{"compound": "non-crystalline HfO2 with 6.7 surface OH groups per square nanometer", "system": "reaction O-H* + HfCl4 → O-HfCl3* + HCl at a full inhibitor layer of 1,3-dimethylimidazol-2-ylidene (bound by IMe + H* → C5H9N2*; 0.8 per nm²), lateral cell area 1.19 nm², under 10 Pa of gas", "method": "transition-state theory on HSE06-D3(BJ)//r2SCAN+rVV10", "remark": "not checked against measurements; from a constrained structure, not a true saddle; one patch of a glass that a learned potential made; the products lie above the transition state; with estimated vibrations", "log10 of the net rate per site in s⁻¹ at 150 °C, ignoring competing reactions": -5.8, "log10 of the net rate per site in s⁻¹ at 250 °C, ignoring competing reactions": -1.6, "log10 of the net rate per site in s⁻¹ at 350 °C, ignoring competing reactions": 1.1}